PbSiCSn (P3m1); rVV10; formation energy: 0.41 eV per atom
Ni₂FeMn (Pmmm); optB86b-vdW (remark: doubtful: it includes the strain energy of another functional's geometry); formation energy: -0.04 eV per atom
CrTlF₅ (Pmn2₁); PBE+U; formation energy: -2.58 eV per atom
CuLaO₃ (Pm3̄m), P4/mmm starting geometry; SevenNet-l3i5 (machine-learned potential); formation energy: -1.98 eV per atom
MgHgSe2 (P3m1); DFT (PBEsol); formation energy: -0.70 eV per atom
W2Ta2S5Se3 (P3m1); r2SCAN+rVV10 (remark: doubtful: it includes the strain energy of another functional's geometry); formation energy: -0.97 eV per atom
Al₂LiNaO₄ (C2/m); SevenNet-l3i5+D3(BJ) (machine-learned potential); formation energy: -2.73 eV per atom
BaPb2Sb2 (Cmc21); PET-OMat-S (machine-learned potential); formation energy: -0.39 eV per atom
Cd₄HgS₃Se₂ (R3m); MACE-MPA-0 (machine-learned potential); formation energy: -0.54 eV per atom
La2Ag4MgIn (P4/mmm); DFT (r2SCAN); formation energy: -0.32 eV per atom
Zr₂Sr₃O₇ (I4/mmm); SevenNet-l3i5 (machine-learned potential); formation energy: -3.12 eV per atom
Pb₄CoDy₂ (P4/nmm); DFT (PBE); formation energy: 0.04 eV per atom